Computed values

amorphous form of Ga$_2$O$_3$, Ga atom (bonded to 5 O at 1.87 to 2.25 Å), pristine, quenched model 5 / LAK on r2SCAN geometries (remark: such values missed their lab check; a learned potential made the glass) / ⁷¹Ga quadrupole coupling constant (C_Q): -15.4 MHz
amorphous Ga-Zn oxide (Ga:Zn = 2:1), Ga atom (bonded to 4 O; 3.98 Å from the defect) at interstitial H (charge +1; as a hydroxyl; nearest metals Zn at 2.3 Å, Ga at 2.4 Å, Zn at 2.8 Å, Ga at 3.0 Å and Ga at 3.1 Å) / HSE06 on r2SCAN geometries (remark: such values missed their lab check; a learned potential made the glass) / ⁷¹Ga quadrupole coupling constant (C_Q): 15.5 MHz
a-In-Ga-O (cation ratio In:Ga = 1:5), Ga atom (bonded to 5 O; 3.41 Å from the defect) at an O vacancy (charge 0; the missing O was bonded to 3 Ga; nearest metals Ga at 1.4 Å, Ga at 1.7 Å, Ga at 2.8 Å, Ga at 3.1 Å and Ga at 3.3 Å) / LAK on r2SCAN geometries (remark: such values missed their lab check; a learned potential made the glass; includes a lasting rearrangement of the glass) / ⁷¹Ga quadrupole coupling constant (C_Q): -12.7 MHz
a-Ga-Zn-O (cation ratio Ga:Zn = 1:1), Ga atom (bonded to 5 O; to 4 O without the defect; 2.55 Å from the defect) at interstitial H (charge -1; as a hydroxyl; nearest metals Zn at 2.4 Å, Zn at 2.5 Å, Ga at 2.6 Å, Ga at 2.8 Å and Zn at 3.0 Å) / LAK on r2SCAN geometries (remark: such values missed their lab check; a learned potential made the glass; metals trap two of the electrons; includes a lasting rearrangement of the glass) / ⁷¹Ga quadrupole coupling constant (C_Q): 25.9 MHz
a-Ga-Zn-O (cation ratio Ga:Zn = 5:1), Ga atom (bonded to 4 O at 1.84 to 1.89 Å), pristine, quenched model 4 / r2SCAN with semicore states (remark: such values missed their lab check; a learned potential made the glass) / ⁷¹Ga quadrupole coupling constant (C_Q): 13.6 MHz
amorphous 1:4:1 indium-gallium-zinc oxide, Ga atom (bonded to 4 O at 1.82 to 1.86 Å) (the highest in coupling of 3 such), pristine, quenched model 3 / r2SCAN with semicore states (remark: such values missed their lab check; a learned potential made the glass) / ⁷¹Ga quadrupole coupling constant (C_Q): 22.9 MHz
a-In-Ga-O (cation ratio In:Ga = 1:2), Ga atom (bonded to 4 O; 3.63 Å from the defect) at an O vacancy holding one H (charge +1; as H on metal; the missing O was bonded to 2 Ga; nearest metals Ga at 1.8 Å, Ga at 2.0 Å, Ga at 2.7 Å, In at 3.3 Å and In at 3.6 Å) / r²SCAN (remark: such values missed their lab check; a learned potential made the glass) / ⁷¹Ga quadrupole coupling constant (C_Q): 20.4 MHz / quadrupolar asymmetry: 0.47